Simulation summary

formula, symmetry, system, method, remark, result
Sn2NbS6, P-31m, -, MS2, "doubtful: a missing or small moment may come from starting with too little spin, or none", density of electronic states g(E) within roughly 0.2 eV on either side of the Fermi level 0.253 states/eV per atom
Ir3Co, Imm2, spins 120° spiral, DFT-PBEsol, -, average nearest-neighbor distance 2.634 Å